{"formula": "fcc Fe", "sg": "Fm-3m, cubic", "xc": "PBE", "remark": "not the ground state", "mass density [g/cm3]": 8.678, "average nearest-neighbor distance [Å]": 2.472, "a [Å]": 3.496, "⟨d⟩ from the Fe site to its 12 NNs [Å]": 2.472, "observed": "density 7.65 g/cm³ (γ, fcc, high-temperature phase), a = 3.64 Å (γ, fcc)"}
{"formula": "CSi3", "sg": "P21/m, monoclinic", "xc": "PBEsol", "mass density [g/cm3]": 2.658, "average nearest-neighbor distance [Å]": 2.012, "a [Å]": 5.773, "lattice constant b [Å]": 3.521, "unit-cell edge length c [Å]": 5.919, "∠(a, c) of the conventional cell [°]": 90.84}